Computed values

harmonic transition-state theory on RPBE//rev-vdW-DF2 gives the reaction Rh(EtCp)(chd)* → Rh(cyclo[CH2CHCHCHCHCH])(EtCp)* + H* on Rh(111) precovered with 7.6 CO per nm² (1.57 nm² cell, chd: 1,3-cyclohexadiene) (remark: any barrier to entering the layer is left out; may be too fast, as any rise to the separated fragments isn't counted) a log10 of the reactive sticking coefficient at 300 °C, neglecting site blocking by the layer of -14.2.
harmonic transition-state theory on optB88-vdW//rev-vdW-DF2 predicts that the dissociation of adsorbed H₂O into adsorbed OH and H on Cl-precovered Mo(110) (5.3 Cl atoms per nm²) (periodic surface cell of 1.12 square nanometres) (remark: the same calculation in rev-vdW-DF2 missed its lab check on clean surfaces' barriers; any barrier to entering the layer is left out) has a log10 of the reactive sticking coefficient at 300 °C, neglecting site blocking by the layer of -3.7.
harmonic transition-state theory on r2SCAN+rVV10//rev-vdW-DF2 predicts that the surface reaction Ru(acac)2(CO)₂* -> Ru(acac)(CO)₂* + acac* on the (101̄5) surface of Ru precovered with 10.6 B per nm² (1.69 nm² cell, acac: acetylacetonate) (remark: the same calculation in rev-vdW-DF2 missed its lab check on clean surfaces' barriers; the barrier may be too high, as the path starts above the reactants' lowest state; the surface itself rearranges; the search may have missed a lower arrangement of the layer; DFT didn't follow the whole path; may be too fast, as any rise to the separated fragments isn't counted) has a log10 of the reactive uptake coefficient per gas-surface collision at T = 300 °C of 0.0.
harmonic transition-state theory on rev-vdW-DF2 gives the reaction Ir(CH2CHCHCH2)(Cp)* → Ir(CH2CHCHCH2)* + (Cp)* on Ir(111) precovered with 1.9 (Cp) per nm² (periodic surface cell of 1.61 square nanometres) (remark: this method missed its lab check on clean surfaces' barriers; the layer has a lower arrangement that the search missed; any barrier to entering the layer is left out; DFT didn't follow the whole path; may be too fast, as any rise to the separated fragments isn't counted) a log10 of the reactive sticking coefficient at 300 °C, neglecting site blocking by the layer of -5.8.